First-principles data

Compound, Space group, Theory, Remark, Result
rhombohedral LuZrO3F, R-3m, r2SCAN, -, atomic volume 11.7 A^3/atom
Zr3O2, P6122, r2SCAN, -, net magnetization 0.00 Bohr magnetons per atom
orthorhombic CaPtGa2O5, Pnma, r2SCAN, -, formation enthalpy -1.79 eV atom⁻¹
triclinic Co2MnSiO6, P-1, r2SCAN+U, -, max. atomic moment 3.40 μ_B; saturation magnetisation μ_0M_s 0.44 T; energy of the lowest non-ferromagnetic order relative to the ferromagnetic state -21 meV per magnetic atom
hexagonal In6Mo7N14, P6_3/m, r2SCAN, -, atomic volume 11.6 A^3/atom
monoclinic AlZr2Se6, Pm, r2SCAN+rVV10, -, formation enthalpy -1.31 eV atom⁻¹
triclinic C26H26O2N10S14, P-1, G0W0 with the Bethe-Salpeter equation (from r2SCAN), -, lowest direct exciton energy (G0W0+BSE) 2.55 eV; calculated electron–hole binding energy counted in the optical gap E_opt 0.31 eV; S1 exciton binding energy on the G₀W₀ band structure 0.31 eV
orthorhombic CrAuAl2, Cmmm, r2SCAN, -, max. atomic moment 2.62 μ_B; saturation magnetisation μ_0M_s 0.00 T; spin polarization ratio at the Fermi energy (absolute value) 0.00 %
rhombohedral FeRhO3, R3m, r2SCAN+U, -, "E(trial's own order) − E(lowest order found, collinear or not) 18.0 meV per magnetic atom; energy lowering due to spin noncollinearity with the structure frozen 23.1 meV per magnetic atom; angle between the nearest non-collinear spins 120 degrees; energy gain of noncollinear order over the lowest collinear state 18.0 meV per magnetic atom; energy gain of noncoplanar order over the lowest coplanar or collinear state 0.0 meV per magnetic atom; energy of the FM state above the lowest magnetic order (collinear or noncollinear) 283 meV per magnetic atom"
Ba2Sr3(BO3)3Cl, C2221, DD-RSH-CAM with spin-orbit coupling, -, calculated bandgap 7.64 eV
orthorhombic Ni4Pd13Sn3, Pmm2, r2SCAN, -, atomic volume 14.7 A^3/atom
tetragonal Cu2MgSiTe4, I-42m, r2SCAN+rVV10, -, "calculated smallest direct band-gap energy Eg,dir 1.11 eV"
triclinic CuFe2GeC2O4F12(113) surface, P-1, r2SCAN+rVV10, perhaps lowered by a distortion, surface energy per unit area 0.52 J/m²
GeRu2O5, P21/c, r2SCAN, -, net magnetization 0.00 Bohr magnetons per atom
orthorhombic MnFe(111) surface, Pmmn, r2SCAN, -, surface energy per unit area 2.16 J/m²
ReMnGe2, P21, r2SCAN, -, atomic volume 14.6 A^3/atom